Zr₇In (Fm3̄m, cubic), V(Zr)× (next to 2 In and 10 Zr), 32-atom cell, In-rich / HSE (remark: doubtful: it includes the strain energy of another functional's geometry) / defect formation energy: 2.1 eV
Sc4ZrCu (P4/mmm), neutral O interstitial, 24-atom cell, from the pure elements / SevenNet-l3i5 (machine-learned potential) / defect formation energy: -5.4 eV
Zr₃Ni₄Sb₂As₂ (Fmm2, orthorhombic), As(Ni)×, 33-atom cell, from the pure elements / r²SCAN / defect formation energy: 1.9 eV
FeZn₂Al₆ (P6̄2m, hexagonal), Zn(Al)× (13-fold site), 27-atom cell, from the pure elements / r²SCAN / defect formation energy: 0.3 eV